Computed values

When the band of the bend of OH bonded to Si (mixed with the motion of the slab's own bonds; Si-O stretch of OH bonded to Si; the 2nd highest in wavenumber of 3 such; one mode per cell) at the reacting site before the step O-H* + Si(nPr)(OMe)3 → O-Si(nPr)(OMe)2* + MeOH on amorphous SiO2 surface with 4.1 OH groups per nm² (1.5 nm² per periodic cell) is calculated with r2SCAN+rVV10 (remark: such values missed their lab check in r2SCAN+rVV10; one small patch, and a learned potential made the glass; less sure, as it couples to atoms that were held), the ω_harm is 869 cm^-1.
We ran rev-vdW-DF2 on the band of the symmetric Si-H stretch of SiH3 bonded to Si (one mode per cell) at the reacting site after the step SiH3Cl(g) → SiH3* + Cl* (at two bonded surface atoms (bare Si and bare Si)) on otherwise hydrogen-terminated Si(110) surface (1.3 nm² per periodic cell) (remark: the product may have lower forms) and found that its ω_harm is 2128 cm^-1.
We ran r2SCAN+rVV10 on the band of the Si-N stretch of NH bonded to Hf and Si (mixed with the motion of the slab's own bonds; one mode per cell) at the reacting site after the step N-H* + HfCp(NMe2)3 → N-Hf(C5H5)(NMe2)2* + HNMe2 on β-Si3N4(0001) with surface densities of 6.0 nm⁻² for NH2 and 6.0 nm⁻² for NH (1.5 nm² per periodic cell) (remark: such values missed their lab check in r2SCAN+rVV10; the product may have lower forms) and found that its ω_harm is 887 cm^-1.
When Cl on C's site next to Si on C's site in 4H-SiC (P63mc) (4H polytype, charge +1, Cs symmetry, local vibrational mode: the 2nd highest of 3, in a phonon gap) is calculated with PBEsol at r2SCAN's lattice (remark: its lab check passed, but had no case like this; the structure may be metastable in r2SCAN), the harmonic vibrational wavenumber is 663 cm^-1.
We ran r2SCAN+rVV10 on the band of the Hf-O stretch of OH bonded to Hf (mixed with the torsion of OH bonded to Hf; 3 modes per cell) on hydroxylated monoclinic HfO2(-111), with 2.3 terminal OH and 2.3 bridging OH per nm² (1.3 nm² cell) (remark: such values missed their lab check in r2SCAN+rVV10) and found that its intensity-weighted centroid of the harmonic frequencies is 542 cm^-1.